DFT results

PET-OMAD-S (machine-learned potential) gives BeCu2GeSe4 (space group Amm2, orthorhombic) a volume of 20.0 Å³/atom. DFT (PBEsol) predicts that W4Cr5 (space group I4/mmm, tetragonal) has a volume of 13.3 Å³/atom. r2SCAN+D3(BJ)-ATM gives RbSnCl3 (space group P21/m) a volume of 32.2 Å³/atom. DFT (r2SCAN) predicts that ScCuSe2 (space group C2/m) has a volume of 20.8 Å³/atom. DFT (PBEsol) gives Sc3TeSe (space group P21/m, monoclinic) a volume of 21.6 Å³/atom. hybrid DFT (HSE06) gives CdZn2S2Se (space group R3m) a volume of 22.7 Å³/atom. DFT (PBEsol) predicts that Sn2GeSi2C (space group Cm, monoclinic) has a volume of 20.5 Å³/atom. PET-OMat-S+D3(BJ) (machine-learned potential) predicts that SrSbVO5 (space group P-1, triclinic) has a volume of 15.4 Å³/atom.